We ran r²SCAN on CaLaPtZn (space group No. 38) and found that its field gradient Vzz (Pt) is -31.2 ×10²¹ V/m² and its field gradient's asymmetry (Pt) is 0.73. When BaSr2Ga (space group No. 123) is calculated with r²SCAN, the field gradient Vzz (Sr) is 0.53 ×10²¹ V/m² and the field gradient's asymmetry (Sr) is 0.00.